HSE06 predicts that a copper dopant on a hafnium site in monoclinic HfO2 (charge 0, spin 1/2, about C1 symmetry, nucleus: O with 2 Hf at 2.06 to 2.09 Å and 1 O at 2.35 Å, with the most spin) (remark: a lower, rearranged state exists) has a principal ¹⁷O hyperfine value (smallest in size) of 72.1 MHz, a principal ¹⁷O hyperfine value (middle in size) of 74.5 MHz, a principal ¹⁷O hyperfine value (largest in size) of -284 MHz and a core-polarization part of the isotropic ¹⁷O hyperfine coupling of 102 MHz.
HSE06 predicts that the germanium–nitrogen complex (Ge_Si–N_O) in α-quartz SiO2 (space group P3221) (charge +1, spin 1, about C1 symmetry, nucleus: O with 2 Si at 1.58 to 1.63 Å, 2.65 Å from the atom with the most spin) has a principal ¹⁷O hyperfine value (smallest in size) of -0.95 MHz, a principal ¹⁷O hyperfine value (middle in size) of -1.59 MHz, a principal ¹⁷O hyperfine value (largest in size) of -9.28 MHz and a core-polarization part of the isotropic ¹⁷O hyperfine coupling of 2.22 MHz.